formula & symmetry & system & theory & remark & result \\
\hline
La$_3$CoO$_7$ & Cmcm & - & r²SCANh & - & volume per atom 13.8 Å^3/atom \\
LuNiRu & Imma & - & r2SCAN & - & volume per atom 15.7 Å^3/atom \\
θ-CuGa$_2$(101) surface & - & - & r2SCAN & - & r2SCAN E$_{ad}$(OH) -0.35 eV; r2SCAN E$_{ad}$(OOH) 3.23 eV; r2SCAN adsorption energy difference (OH minus OOH) -3.581 eV \\
Mg2PtGe & P63/mmc & - & r2SCAN & - & volume per atom 17.6 Å^3/atom \\
ScPd$_5$Te & P4/mmm & - & r2SCAN & - & K$_0$ 136 GPa \\
CeMn2Ge4O12 & P4/nbm & interstitial Mg & r²SCAN+U & with one Mn atom pushed out of its site, may include the filling of a band, with the framework broken & interstitial magnesium binding energy 3.68 eV \\
Fe$_5$AlSi$_4$ & P2$_1$2$_1$2$_1$ & - & r2SCAN & - & largest atom-resolved magnetic moment 1.56 μ_B; saturation magnetic polarisation J$_s$ 0.67 T; Fermi-level spin polarization magnitude 69 %; min(E$_{non}$-FM) − E$_{FM}$ 15 meV per magnetic atom \\
Zr$_4$AlSnC$_2$ & P-6m2 & - & r2SCAN & - & ΔH$_f$ -0.82 eV per atom \\